First-principles data

1. ordered Sc0.5Al0.5N (Pmc2_1): r2SCAN optical permittivity ε_opt 5.37, wavenumber of the lowest optical phonon at the Γ point 153 1/cm, highest Γ-point phonon frequency including LO–TO splitting 862 1/cm
2. FeAlF5 (Immm): HSE06, on the structure from r2SCAN+U optical permittivity ε_opt 2.07
3. Cs7Li4TlTa4O16 (Pm): r2SCANh optical permittivity ε_opt 2.88, wavenumber of the lowest optical phonon at the Γ point -32 1/cm, highest Γ-point phonon frequency including LO–TO splitting 895 1/cm
4. SrBeAl(BO3)2F (R3): r2SCAN optical permittivity ε_opt 2.33, wavenumber of the lowest optical phonon at the Γ point -29 1/cm, highest Γ-point phonon frequency including LO–TO splitting 1421 1/cm
5. Mg4Si3As6Te (R3): r2SCANh optical permittivity ε_opt 7.93, wavenumber of the lowest optical phonon at the Γ point 70 1/cm, highest Γ-point phonon frequency including LO–TO splitting 410 1/cm
6. PbTiO3 (P4_122): HSE06 optical permittivity ε_opt 6.16, wavenumber of the lowest optical phonon at the Γ point -40 1/cm, highest Γ-point phonon frequency including LO–TO splitting 732 1/cm; vs expt.: PbTiO3 (P4mm): electronic permittivity 6.25
7. ordered CdSn0.5Si0.5P2 (I-4): r2SCANh optical permittivity ε_opt 9.38, wavenumber of the lowest optical phonon at the Γ point 66 1/cm, highest Γ-point phonon frequency including LO–TO splitting 482 1/cm
8. ScGaO3 (R3c): r2SCAN optical permittivity ε_opt 4.27, wavenumber of the lowest optical phonon at the Γ point 175 1/cm, highest Γ-point phonon frequency including LO–TO splitting 719 1/cm, average polar-mode frequency ⟨ω⟩ 314 1/cm
9. CsRbHfWO3(BO3)2 (Pna2_1): r2SCAN optical permittivity ε_opt 3.88, wavenumber of the lowest optical phonon at the Γ point 52 1/cm, highest Γ-point phonon frequency including LO–TO splitting 1481 1/cm
10. CaBiSiS4 (P4/nnc): r2SCAN optical permittivity ε_opt 5.26, wavenumber of the lowest optical phonon at the Γ point -14 1/cm, highest Γ-point phonon frequency including LO–TO splitting 527 1/cm, birefringence in the static limit 1.82
11. RbLuF4 (P2_1/m): r2SCAN optical permittivity ε_opt 2.16, wavenumber of the lowest optical phonon at the Γ point 17 1/cm, highest Γ-point phonon frequency including LO–TO splitting 506 1/cm
12. Cs3Lu2Ge3TaTeO16 (Cm): r2SCANh optical permittivity ε_opt 2.49, wavenumber of the lowest optical phonon at the Γ point 33 1/cm, highest Γ-point phonon frequency including LO–TO splitting 892 1/cm
13. Ti5O9(SO4) (P-1): HSE06 optical permittivity ε_opt 4.23, wavenumber of the lowest optical phonon at the Γ point 49 1/cm, highest Γ-point phonon frequency including LO–TO splitting 1443 1/cm
14. SrLa4Ti4O15 (P-3c1): r2SCAN optical permittivity ε_opt 5.52, wavenumber of the lowest optical phonon at the Γ point 46 1/cm, highest Γ-point phonon frequency including LO–TO splitting 784 1/cm, average polar-mode frequency ⟨ω⟩ 122 1/cm
15. Sc(C2H3O2)(OCN)F (P1): HSE06 optical permittivity ε_opt 2.22, wavenumber of the lowest optical phonon at the Γ point 83 1/cm, highest Γ-point phonon frequency including LO–TO splitting 3193 1/cm
16. GdTiMoO6 (P212121): HSE06, on the structure from r2SCAN+U optical permittivity ε_opt 5.70
17. Li2Sr2Ca2Ge2Te4Se3 (Cm): r2SCAN optical permittivity ε_opt 9.01
18. LiAlW2O8 (Cm): r2SCAN+U optical permittivity ε_opt 4.02, wavenumber of the lowest optical phonon at the Γ point -26 1/cm, highest Γ-point phonon frequency including LO–TO splitting 1052 1/cm
19. KSiAsTe (Pca2_1): r2SCAN optical permittivity ε_opt 6.21, wavenumber of the lowest optical phonon at the Γ point 32 1/cm, highest Γ-point phonon frequency including LO–TO splitting 412 1/cm, average polar-mode frequency ⟨ω⟩ 124 1/cm
20. MgZnNBr (Pna2_1): r2SCAN optical permittivity ε_opt 4.07, wavenumber of the lowest optical phonon at the Γ point 53 1/cm, highest Γ-point phonon frequency including LO–TO splitting 775 1/cm, average polar-mode frequency ⟨ω⟩ 95 1/cm
21. Li5Ag3Ti4O12 (C2/m): HSE06 optical permittivity ε_opt 4.97, wavenumber of the lowest optical phonon at the Γ point 61 1/cm, highest Γ-point phonon frequency including LO–TO splitting 763 1/cm
22. CaAl2O4 (P2_1/m): r2SCAN optical permittivity ε_opt 3.00, wavenumber of the lowest optical phonon at the Γ point 153 1/cm, highest Γ-point phonon frequency including LO–TO splitting 848 1/cm
23. LiO2 (Cccm): HSE06, on the structure from r2SCAN optical permittivity ε_opt 2.24
24. Ga2AlAs3 (C2): HSEsol optical permittivity ε_opt 9.80, wavenumber of the lowest optical phonon at the Γ point 68 1/cm, highest Γ-point phonon frequency including LO–TO splitting 382 1/cm